Within dielectric-dependent PBE0, a-Ta0.8Si0.2O1.46N0.63 on a GaN substrate (remark: a learned potential made the glass) is found to have a calculated insulator gap of 4.129 eV. amorphous Mg0.9P0.1O1.15 on Si was studied in dielectric-dependent PBE0 (remark: a learned potential made the glass; this method failed its lab check), where its calculated insulator gap equals 6.278 eV. Within dielectric-dependent PBE0, a-Dy0.8Si0.2O1.6 on an InP substrate (remark: a learned potential made the glass; this method failed its lab check; 4f levels left out) is found to have a calculated insulator gap of 6.121 eV. Within dielectric-dependent PBE0, a-Ga0.6Hf0.4O1.7 on a Si substrate (remark: a learned potential made the glass; this method failed its lab check) is found to have a calculated insulator gap of 5.329 eV. Within dielectric-dependent PBE0, a-Zr0.7Si0.3O1.45N0.36 on a GaN substrate (remark: a learned potential made the glass) is found to have a calculated insulator gap of 4.731 eV. a-Al0.8La0.2O1.5 on a WSe2 monolayer substrate was studied in dielectric-dependent PBE0 (remark: a learned potential made the glass; this method failed its lab check), where its calculated insulator gap equals 6.725 eV. Within dielectric-dependent PBE0, a-Sc0.6Sr0.4O0.79N0.34 on a 4H-SiC substrate (remark: a learned potential made the glass) is found to have a calculated insulator gap of 3.590 eV. Within dielectric-dependent PBE0, amorphous TiO2 on InAlAs2 (remark: a learned potential made the glass; this method failed its lab check) is found to have a calculated insulator gap of 4.660 eV. Within dielectric-dependent PBE0, a-ScO0.91N0.39 on a WSe2 monolayer substrate (remark: a learned potential made the glass; this method failed its lab check) is found to have a calculated insulator gap of 3.968 eV. a-Ti0.7Ge0.3O2 on an InGaP2 substrate was studied in dielectric-dependent PBE0 (remark: a learned potential made the glass; this method failed its lab check), where its calculated insulator gap equals 5.553 eV. amorphous Y0.7Si0.3O1.65 on monolayer MoS2 was studied in dielectric-dependent PBE0 (remark: a learned potential made the glass; this method failed its lab check), where its calculated insulator gap equals 6.551 eV. Within dielectric-dependent PBE0, a-La2Sr2O5 on a 4H-SiC substrate (remark: a learned potential made the glass) is found to have a calculated insulator gap of 4.543 eV. a-InTaO4 on a GaN substrate was studied in dielectric-dependent PBE0 (remark: a learned potential made the glass), where its calculated insulator gap equals 4.713 eV. a-Sc0.9Al0.1O1.5 on a GaN substrate was studied in dielectric-dependent PBE0 (remark: a learned potential made the glass), where its calculated insulator gap equals 5.959 eV. Within dielectric-dependent PBE0, a-Hf0.9Ca0.1O1.9 on a Si substrate (remark: a learned potential made the glass; this method failed its lab check) is found to have a calculated insulator gap of 6.235 eV. a-Al0.6La0.4O1.5 on a Ge substrate was studied in dielectric-dependent PBE0 (remark: a learned potential made the glass; this method failed its lab check), where its calculated insulator gap equals 6.326 eV. a-Si0.8Sc0.2O1.9 on a 4H-SiC substrate was studied in dielectric-dependent PBE0 (remark: a learned potential made the glass), where its calculated insulator gap equals 9.053 eV. a-Al2Mg2O5 on a 4H-SiC substrate was studied in dielectric-dependent PBE0 (remark: a learned potential made the glass), where its calculated insulator gap equals 6.591 eV. Within dielectric-dependent PBE0, a-Ga0.8Sr0.2O1.4 on a GaN substrate (remark: a learned potential made the glass) is found to have a calculated insulator gap of 5.156 eV. Within dielectric-dependent PBE0, a-Sn0.9Al0.1O1.95 on a GaN substrate (remark: a learned potential made the glass) is found to have a calculated insulator gap of 3.250 eV. a-YO1.09N0.27 on a Si substrate was studied in dielectric-dependent PBE0 (remark: a learned potential made the glass; this method failed its lab check), where its calculated insulator gap equals 3.799 eV. Within dielectric-dependent PBE0, a-Dy0.8Zr0.2O1.6 on a 4H-SiC substrate (remark: a learned potential made the glass; 4f levels left out) is found to have a calculated insulator gap of 5.864 eV. Within dielectric-dependent PBE0, a-Si0.8Ga0.2O1.38N0.35 on a 4H-SiC substrate (remark: a learned potential made the glass) is found to have a calculated insulator gap of 6.793 eV. amorphous Zr0.6Ga0.4O1.8 on Si was studied in dielectric-dependent PBE0 (remark: a learned potential made the glass; this method failed its lab check), where its calculated insulator gap equals 5.523 eV. Within dielectric-dependent PBE0, a-Hf0.8Mg0.2O1.1N0.47 on a 4H-SiC substrate (remark: a learned potential made the glass) is found to have a calculated insulator gap of 4.483 eV. Within dielectric-dependent PBE0, a-Dy2Si2O7 on a SiGe3 substrate (remark: a learned potential made the glass; this method failed its lab check; 4f levels left out) is found to have a calculated insulator gap of 7.259 eV. Within dielectric-dependent PBE0, a-Hf0.8Ba0.2O1.8 on a GaN substrate (remark: a learned potential made the glass) is found to have a calculated insulator gap of 6.157 eV. a-Y0.9Si0.1O1.55 on a MoS2 monolayer substrate was studied in dielectric-dependent PBE0 (remark: a learned potential made the glass; this method failed its lab check), where its calculated insulator gap equals 6.023 eV. a-Al0.7Si0.3ON0.43 on a GaN substrate was studied in dielectric-dependent PBE0 (remark: a learned potential made the glass), where its calculated insulator gap equals 6.119 eV. Within dielectric-dependent PBE0, a-La0.6Zr0.4O1.46N0.16 on a GaN substrate (remark: a learned potential made the glass) is found to have a calculated insulator gap of 4.617 eV. amorphous In0.6Nb0.4O1.9 on 4H-SiC was studied in dielectric-dependent PBE0 (remark: a learned potential made the glass), where its calculated insulator gap equals 4.328 eV. a-Hf0.9Al0.1O1.95 on a Si substrate was studied in dielectric-dependent PBE0 (remark: a learned potential made the glass; this method failed its lab check), where its calculated insulator gap equals 6.067 eV.